We ran DFT (PBE) on VGa3 (Pm-3n, cubic) (remark: not the ground state) and found that its magnetic moment is 0.53 μB per atom.

When Sr2HfRuO6 (I4/m, tetragonal) (uniaxially strained by +2.4% along [100]) is calculated with SCAN, the magnetic moment is 0.00 μB per atom.